Simulation summary

WSiC2 (R3m, no. 160); GGA-PBE; lattice constant a 3.109 Å; lattice constant c 16.88 Å
SnSiGe2 (Pmm2); GGA-PBEsol; lattice constant a 4.107 Å; lattice constant b 4.138 Å; lattice constant c 5.853 Å
fluorite-type AuIn2; GGA-PBEsol; lattice constant a 6.530 Å; density 10.18 g/cm³; mean distance to the nearest neighbour 2.827 Å; shortest distance between two atoms 2.827 Å; vs experiment: a = 6.51 Å (CaF2 type), density = 10.3 g/cm³
Li3Bi (P6_3/mmc, no. 194); GGA-PBE; lattice constant a 4.800 Å; lattice constant c 8.526 Å; density 4.487 g/cm³; mean distance to the nearest neighbour 2.769 Å; shortest distance between two atoms 2.767 Å; vs experiment: Li3Bi (Fm-3m): density = 5.03 g/cm³ (X-ray density)